Computed values

OH-terminated amorphous SiO2 (4.1 OH nm⁻²), reaction O-H* + Mo(PhEt)2 → O-Mo(PhEt)(PhEt·H)* (Mo(PhEt)2 = bis(ethylbenzene)molybdenum) at a full inhibitor layer of butylphosphonic acid (bound by BuPO3H2 + OH* → PC4H10O3* + H2O; 3.4 per nm²), less one molecule per cell,, 1.45 nm² cell
functional: r²SCAN+rVV10
remark: a spectator ligand has slipped on or left its metal; an unconfirmed saddle; one patch of a glass that a learned potential made; the slab has a lower form
transition-state Bader charge of the reacting O atom: -1.50 e
transition-state Bader charge of the reacting H atom: 0.49 e
transition-state Bader charge of the reacting Mo atom: 1.46 e
transition-state Bader charge of the reacting C atom: -0.17 e